Calculated properties

According to r²SCAN+rVV10, C14H8S4 in P-1, #2 has a C–H nearest-neighbor distance of 1.08 angstrom, a shortest C–C distance of 1.35 angstrom and a C–S nearest-neighbor distance of 1.75 angstrom. At the r²SCAN+U level, CoMgO6Y2 in P2_1/c, #14 shows a Co–O nearest-neighbor distance of 1.87 angstrom, a Mg–O nearest-neighbor distance of 2.02 angstrom and an Y–O nearest-neighbor distance of 2.25 angstrom.